| Crystal | Space group | Theory | Width of the hyperbolic frequency range [eV] | Interband ε2 averaged over 800–2500 nm |
|---|---|---|---|---|
| Sr2Au3Ga2 | Cmcm, no. 63 | r2SCAN | 0.00 | 37 |